Calculated properties

WMo3Te8 (space group Imm2), +1.2% uniaxial strain along [001] / rev-vdW-DF2 / lattice constant a: 3.527 Å / b: 28.07 Å / unit-cell parameter c: 6.196 Å / theoretical density: 8.081 g/cm3 / average nearest-neighbor distance: 2.733 Å / shortest W nearest-neighbour distance: 2.736 Å
NbMo (space group Cmm2), -0.5% biaxial strain in the (001) plane / DFT (r2SCAN) / lattice constant a: 3.198 Å / b: 4.560 Å / unit-cell parameter c: 13.68 Å / theoretical density: 9.433 g/cm3 / average nearest-neighbor distance: 2.747 Å / shortest Mo nearest-neighbour distance: 2.688 Å
stishovite (O$_2$Si), at 2.5 GPa / DFT (PBEsol) / lattice constant a: 4.180 Å / unit-cell parameter c: 2.679 Å / theoretical density: 4.264 g/cm3 / average nearest-neighbor distance: 1.765 Å / average of the 6 shortest interatomic distances from the Si site: 1.779 Å [expt.: O2Si (stishovite, P42/mnm) at ambient pressure: a = 4.18, c = 2.668 Å, density 4.28 g/cm³ (calculated from X-ray cell)]
Al$_2$As$_6$Ga$_3$In (space group P31m, trigonal), +0.8% biaxial strain in the (0001) plane / DFT (PBEsol) / lattice constant a: 7.054 Å / unit-cell parameter c: 6.637 Å / theoretical density: 4.804 g/cm3 / average nearest-neighbor distance: 2.471 Å / shortest As nearest-neighbour distance: 2.444 Å / distance from arsenic to the furthest atom in its first coordination sphere: 2.629 Å
FH$_2$Y (space group P4/mmm, tetragonal) / DFT (PBEsol) / lattice constant a: 4.232 Å / unit-cell parameter c: 4.290 Å / theoretical density: 2.375 g/cm3 / average nearest-neighbor distance: 2.123 Å
ordered Al$_{0.25}$Ga$_{0.75}$Sb (space group P$\bar{4}$3m, cubic) / DFT (PBE) / lattice constant a: 6.218 Å / theoretical density: 4.996 g/cm3 / average nearest-neighbor distance: 2.692 Å / shortest Sb nearest-neighbour distance: 2.692 Å / distance from antimony to the furthest atom in its first coordination sphere: 2.694 Å
Mg$_2$N$_4$SiSn (space group I$\bar{4}$, tetragonal), +3% biaxial strain in the (001) plane / DFT (PBEsol) / lattice constant a: 4.852 Å / unit-cell parameter c: 8.399 Å / theoretical density: 4.222 g/cm3 / average nearest-neighbor distance: 1.895 Å / shortest Si nearest-neighbour distance: 1.770 Å / distance from silicon to the furthest atom in its first coordination sphere: 1.770 Å
O$_4$Sn$_3$Zn (space group R3m, rhombohedral), at 1 GPa / rev-vdW-DF2 / lattice constant a: 3.721 Å / unit-cell parameter c: 33.40 Å / theoretical density: 6.040 g/cm3 / average nearest-neighbor distance: 2.149 Å / shortest Zn nearest-neighbour distance: 2.013 Å / distance from zinc to the furthest atom in its first coordination sphere: 2.168 Å